compound & symmetry & theory & E$_f$ [eV atom⁻¹] \\
\hline
BaAuO$_2$ & C2/m & PBEsol & -1.52 \\